Task: estimate the optB88-vdW//rev-vdW-DF2 result for N(CH3)2 on Si-terminated t-MoSi2(112) (A = 1.24 nm²) (remark: not checked against measurements).
Answer: average formation energy ΔE_form per adsorbed species at 0.8 adsorbates/nm², with gaseous CH4, NH3 and H2 as references 0.54 eV, average formation energy ΔE_form per adsorbed species at 1.6 adsorbates/nm², with gaseous CH4, NH3 and H2 as references 0.53 eV, average formation energy ΔE_form per adsorbed species at 2.4 adsorbates/nm², with gaseous CH4, NH3 and H2 as references 0.56 eV, average formation energy ΔE_form per adsorbed species at 3.2 adsorbates/nm², with gaseous CH4, NH3 and H2 as references 0.59 eV, average formation energy ΔE_form per adsorbed species at 4.0 adsorbates/nm², with gaseous CH4, NH3 and H2 as references 0.65 eV and average formation energy ΔE_form per adsorbed species at 4.8 adsorbates/nm², with gaseous CH4, NH3 and H2 as references 0.75 eV

Task: estimate the rev-vdW-DF2//r²SCAN+rVV10 result for (benzene)(1,3-cyclohexadiene)ruthenium adsorbed on bare Cu2O(111) (non-dissociative adsorption, θ = 0.81 nm⁻²) (remark: not checked against measurements; partly dissociated, with a bond stretched by over 18%).
Answer: energy of adsorption, negative when adsorption is favorable -1.08 eV

Task: estimate the CCSD(T)//PBE0-D3(BJ) result for the gas-phase reaction Ti(iPr)4 → TiH(iPr)3 + propene (remark: not checked against measurements).
Answer: reaction enthalpy at 298 K 117.8 kJ mol⁻¹

Q: What does rev-vdW-DF2//r²SCAN+rVV10 give for the reaction MoCl5 → MoCl4* + Cl* at a full inhibitor layer of benzotriazole (bound by benzotriazole → C6H5N3*; 2.0 per nm²) on clean W(110) (supercell area of 1.48 nm²) (remark: not checked against measurements; an unconfirmed saddle; the inhibitors move aside, over an unknown barrier)?
A: The ΔE‡ relative to the separated reactants is -4.34 eV and the increase in TS energy caused by the inhibitor, relative to the uninhibited surface, each at its best site is 1.80 eV.